First-principles data

Formula	Symmetry	Case	Method	Remark	Result
otherwise H-covered 3C-SiC(001)-2×1	-	reaction SiH3* → SiH2* + H* (decomposition of an adsorbed fragment; the group's H moves to a surface Si atom that is bonded to its site) at the two atoms of one dimer (Si-SiH3 and bare Si), 1.52 nm² cell	HSE06-D3(BJ)//r2SCAN+rVV10	r2SCAN+rVV10 missed its lab check on barriers	activation energy barrier (E_a) 1.13 eV; activation energy for the back reaction 1.16 eV
C	Fd-3m	Be on C's site next to Ge on C's site, charge -1, spin 1/2, about C3v symmetry, nucleus: C with 3 C at 1.51 to 1.53 Å and 1 Be at 1.61 Å, 2.52 Å from the atom with the most spin, mean of 3 alike	DD-PBE0 on HSE06 geometries	-	isotropic ¹³C hyperfine coupling constant 19.4 MHz; dipolar ¹³C hyperfine coupling constant T (A∥ = a_iso + 2T) 8.11 MHz; spin-up minus spin-down electron count in the atom's Voronoi cell 0.065 electrons
monoclinic HfO2	P21/c	La on Hf's site next to Sc on Hf's site, charge -1, spin 1/2, about C1 symmetry, nucleus: La with 7 O at 2.23 to 2.47 Å, part of the defect, 2.35 Å from the atom with the most spin	r2SCAN on HSE06 geometries	this charge is never the stable one; the isotropic part lacks core polarization	isotropic HFCC for lanthanum-139 163 MHz; lanthanum-139 axial hyperfine parameter b (with A∥ = a + 2b) 40.9 MHz
gas-phase reaction TiBr₃Cl + HCl → TiBr₂Cl₂ + HBr	-	-	ωB97M-V//ωB97X-D3(BJ)	this method missed its lab check on transition metals' reaction enthalpies	enthalpy change of the reaction at 298 K -1.2 kJ mol⁻¹; reaction Gibbs energy Δ_rG at 100 °C and 1 bar -3.8 kJ mol⁻¹; reaction Gibbs energy Δ_rG at 200 °C and 1 bar -4.7 kJ mol⁻¹; reaction Gibbs energy Δ_rG at 300 °C and 1 bar -5.7 kJ mol⁻¹; reaction Gibbs energy Δ_rG at 400 °C and 1 bar -6.7 kJ mol⁻¹
intermediate complex in the ligand exchange BBr₃ + AlI₃ → BBr₂I + AlBrI₂ in the gas phase	-	singlet, with both the old and the new bonds	r2SCAN-D4//ωB97X-D3(BJ)	not checked against measurements	ΔH(298 K) relative to separated reactants -15.6 kJ mol⁻¹
(211) twin boundary in θ-CuAl₂ with Mo at the Cu site	-	1.36 solute atoms per nm²	r2SCAN	may include another fault beside the boundary	minimum Mo-Cu distance 2.51 Å; minimum Mo-Al distance 2.52 Å; Δδ_n (normal expansion, relative to clean GB) 0.03 Å
amorphous In-Ga-Zn-O (In:Ga:Zn = 1:4:1)	-	In atom (bonded to 5 O; 2.44 Å from the defect) at an O vacancy holding one H (charge +1; as H on metal; the missing O was bonded to 1 In and 2 Ga; nearest metals Ga at 1.8 Å, Ga at 1.9 Å, In at 2.4 Å, Ga at 3.2 Å and Ga at 3.5 Å)	r2SCAN	not checked against measurements; a learned potential made the glass; without the cell's charged background, about 0.2 eV higher per unit of positive charge; with the core hole its sign may differ	initial-state chemical shift of the In 1s binding energy from its mean in the defect-free film 0.42 eV; initial-state contribution to the In 1s binding energy shift, referenced to the same atom with no defect present 0.38 eV
intermediate complex in the ligand exchange AlF₃ + Ga(CH₃)₃ → Al(CH₃)F₂ + Ga(CH₃)₂F in the gas phase	-	singlet, with both the old and the new bonds	PBE0-D3(BJ)//ωB97X-D3(BJ)	not checked against measurements	ΔH(298 K) relative to separated reactants -118.5 kJ mol⁻¹
glassy GeO₂	-	one H2O molecule, at one cell's bottleneck, centred 2.72 Å from the nearest atom of the undisturbed glass, closest contact H to O 1.99 Å, at the transition state	r2SCAN+rVV10	a learned potential made the glass; what the saddle joins is unconfirmed; one of the path's saddles is unconfirmed, so the barrier may be too low; a lower path may be missing	highest harmonic normal-mode frequency of the gas species with the glass network fixed 3860 cm⁻¹; 2nd highest guest harmonic frequency in the frozen-host approximation 3730 cm⁻¹; guest harm. vib. freq. (3rd highest, glass fixed) 1620 cm⁻¹; ω_harm of the guest (4th highest mode, fixed host) 410 cm⁻¹; ω_harm of the guest (5th highest mode, fixed host) 260 cm⁻¹; ω_harm of the guest (6th highest mode, fixed host) 190 cm⁻¹
adsorbate-free Ge(100) with buckled Ge-Ge dimers in a p(2×2) arrangement	-	Cl atom (bonded to Ta, and to Ge of the surface) of intact adsorbed TaCl5, coverage 0.78 per nm²	r2SCAN ΔSCF on r2SCAN+rVV10 geometries	not checked against measurements	ΔBE Cl 2p3/2 vs. gaseous TaCl₅ reference averaged over 5 Cl atoms bonded to Ta -2.30 eV; initial-state contribution to the Cl 2p3/2 core-level shift relative to Cl bonded to Ta in gaseous TaCl₅, a mean over 5 such atoms -0.27 eV; screening contribution to the Cl 2p3/2 CLS with respect to Cl bonded to Ta in TaCl₅(g), averaged over 5 such reference atoms -2.03 eV
reconstructed β-Si₃N₄(0001) surface, free of adsorbates	-	one impact of a neutral 25 eV Ar atom, incident along the normal, on a line that passes 0.67 Å from N 0.5 Å below the top and 1.64 Å from Si 0.9 Å below the top, slab at 0 K, depths below the host's highest atom, negative above it	r2SCAN molecular dynamics	one trajectory, not a mean	r(projectile–nearest atom) at t = 42 fs 2.42 Å; r(projectile–nearest atom) at t = 55.1 fs 2.43 Å; r(projectile–nearest atom) at t = 116.8 fs 2.50 Å; r(projectile–nearest atom) at t = 167.3 fs 2.60 Å; r(projectile–nearest atom) at t = 220.2 fs 3.34 Å; r(projectile–nearest atom) at t = 253.4 fs 3.91 Å
the aqueous oxidation of the Si-Si bond of SiH2(SiH3)-SiH3 (a cluster model of silicon) by H2O2	-	4 further explicit waters, etchant at 1 mol/L, multistep oxidation	DLPNO-CCSD(T)/CBS//B3LYP-D4 plus ωB97M-V/SMD solvation	this method missed its lab check; in ωB97M-V/SMD it lies below a neighboring minimum, so is no barrier from that side	relative Gibbs free energy of TS1 (Si-O bond forming and 2 H transfers, 25 °C, separated reactants set to zero) 108.0 kJ mol⁻¹